Simulation summary

HSE06, without spin-orbit coupling gives Mg2ZnS3 (Cc, monoclinic) a computed band gap in the cell of 4.14 eV.
HSE06 hybrid DFT gives arsenic(V) sulfide (As2S5) (P-1, triclinic) a computed least direct gap of 2.64 eV.